Simulation summary

At the r2SCAN+rVV10 level, a polar tetragonal (P4mm) PbTiO<sub>3</sub>(001) slab between the (001) faces of two short-circuited silver electrodes (16 cation layers, TiO<sub>2</sub> below, PbO above, fcc Ag lattice-matched to the film, abrupt interfaces, monodomain, polarization oriented toward the top interface) (remark: not checked against measurements; the electrode is strained by up to 5.0%; a band edge is near the Fermi level in r2SCAN+rVV10, so carriers may spill into the film) shows an out-of-plane zero-field polarization of the structure in the film's middle of 76.8 μC/cm².

At the r2SCAN+rVV10 level, a ferroelectric Pca2_1 ZrO<sub>2</sub>(111) film sandwiched between Ru(0001) electrodes under short-circuit conditions (6 cation planes thick, hcp Ru strained to fit the film, abrupt single-domain model, polarization counted from cubic fluorite, with 1/2 O added for each outermost cation at its top interface, polarized away from the top interface) (remark: not checked against measurements) shows an out-of-plane zero-field polarization of the structure in the film's middle (counted from cubic fluorite) of 28.9 μC/cm², an electric displacement field in the film's middle of 28.1 μC/cm², an out-of-plane strain in the film's middle (relative to the bulk at the same in-plane lattice) of 0.0 % and a mean out-of-plane polar cation-anion offset in the bulk of 0.17 Å.

At the r2SCAN+rVV10 level, a ferroelectric Pca2_1 Hf<sub>0.5</sub>Zr<sub>0.5</sub>O<sub>2</sub>(001) film sandwiched between Mo(110) electrodes under short-circuit conditions (8-cation-layer film, cation-ordered, strained bcc Mo electrodes matching the film, abrupt single domain, cubic fluorite taken as zero polarization, Ru in place of Mo in the top electrode's first plane, the top interface at the head of P) (remark: not checked against measurements; an electrode reconstructed) shows an out-of-plane zero-field polarization of the structure in the film's middle (counted from cubic fluorite) of 62.5 μC/cm², an electric displacement field in the film's middle of 64.8 μC/cm² and an out-of-plane strain in the film's middle (relative to the bulk at the same in-plane lattice) of -0.4 %.

At the r2SCAN+rVV10 level, a short-circuited bottom SrRuO<sub>3</sub>(001) (SrO-terminated) / tetragonal P4mm PbTiO<sub>3</sub>(001) / top Au(001) capacitor (17 cation layers ending in TiO<sub>2</sub>, cubic perovskite SrRuO<sub>3</sub> and fcc Au coherently strained to the film, ideal abrupt interfaces, single-domain, P ↓) (remark: not checked against measurements; the top electrode is strained by up to 5.7%; carriers spilled into the film in r2SCAN+rVV10, so barriers and fields reflect a pinned band edge, not the interface) shows an out-of-plane zero-field polarization of the structure in the film's middle of 63.6 μC/cm².

At the r2SCAN+rVV10 level, a shorted metal-ferroelectric-metal structure of Pca2_1 HfO<sub>2</sub>(001) with Ti-terminated TiN(111) as top and bottom electrodes (8 cation planes thick, rock-salt TiN strained to fit the film, abrupt single-domain model, polarization counted from cubic fluorite, with 1/2 O removed and 1/2 N added for each outermost cation at its top interface, polarized away from the top interface) (remark: not checked against measurements) shows an out-of-plane zero-field polarization of the structure in the film's middle (counted from cubic fluorite) of 52.1 μC/cm², an electric displacement field in the film's middle of 51.5 μC/cm², an out-of-plane strain in the film's middle (relative to the bulk at the same in-plane lattice) of -0.1 % and a mean out-of-plane polar cation-anion offset in the bulk of 0.29 Å.

According to r2SCAN+rVV10, (0001)-oriented wurtzite Zn<sub>0.67</sub>Mg<sub>0.33</sub>O between short-circuited aluminum-terminated NiAl(001) electrodes (thickness 8 cation planes, zigzag-chain ordered alloy (minority cation), CsCl-type NiAl electrodes strained to the film's lattice, monodomain) (remark: not checked against measurements; an interface reacted; carriers spilled into the film in r2SCAN+rVV10, so barriers and fields reflect a pinned band edge, not the interface) has an out-of-plane zero-field polarization of the structure in the film's middle (counted from the layered hexagonal structure) of 84.0 μC/cm².

According to r2SCAN+rVV10, a shorted metal-ferroelectric-metal structure of Pca2_1 ZrO<sub>2</sub>(001) with Ti-terminated TiN(111) as top and bottom electrodes (8 cation planes thick, rock-salt TiN strained to fit the film, abrupt single-domain model, polarization counted from cubic fluorite, with 1/2 O removed for each outermost cation at its top interface, polarized away from the top interface) (remark: not checked against measurements) has an out-of-plane zero-field polarization of the structure in the film's middle (counted from cubic fluorite) of 50.2 μC/cm², an electric displacement field in the film's middle of 49.5 μC/cm², an out-of-plane strain in the film's middle (relative to the bulk at the same in-plane lattice) of 0.1 % and a mean out-of-plane polar cation-anion offset in the bulk of 0.29 Å.

At the r2SCAN+rVV10 level, a shorted capacitor of tetragonal (P42/nmc) HfO2 (100) between Ru(0001) electrodes (8 cation planes thick, clamped to the polar phase's lattice, pseudocubic indices, fourfold axis in the plane along the polar phase's long axis, hcp Ru strained to fit the film, abrupt single-domain model) (remark: not checked against measurements; the electrode is strained by up to 6.4%; the film's middle turned polar) shows an out-of-plane zero-field polarization of the structure in the film's middle (counted from cubic fluorite) of 50.7 μC/cm², an electric displacement field in the film's middle of 49.7 μC/cm² and an out-of-plane strain in the film's middle (relative to the bulk at the same in-plane lattice) of -0.1 %.

According to r2SCAN+rVV10, a ferroelectric Pca2_1 Hf<sub>0.5</sub>Zr<sub>0.5</sub>O<sub>2</sub>(001) film sandwiched between W(110) electrodes under short-circuit conditions (thickness 8 cation planes, ordered alloy, bcc W electrodes strained onto the film, abrupt single-domain, P with respect to cubic fluorite, top interface with its first electrode layer replaced by Ta, P directed away from the top) (remark: not checked against measurements) has an out-of-plane zero-field polarization of the structure in the film's middle (counted from cubic fluorite) of 60.4 μC/cm², an electric displacement field in the film's middle of 62.1 μC/cm², an out-of-plane strain in the film's middle (relative to the bulk at the same in-plane lattice) of -0.3 % and a mean out-of-plane polar cation-anion offset in the bulk of 0.29 Å.

At the r2SCAN+rVV10 level, the Pt(111)/wz-AlN(0001)/Pt(111) heterostructure under short-circuit conditions (8 cation planes thick, fcc Pt strained to fit the film, abrupt single-domain model, with 1/3 N removed and 1/3 O added for each outermost cation at its top interface, polarized away from the top interface) (remark: not checked against measurements; an electrode reconstructed) shows an out-of-plane zero-field polarization of the structure in the film's middle (counted from the layered hexagonal structure) of 135.5 μC/cm², an electric displacement field in the film's middle of 135.8 μC/cm² and an out-of-plane strain in the film's middle (relative to the bulk at the same in-plane lattice) of 0.0 %.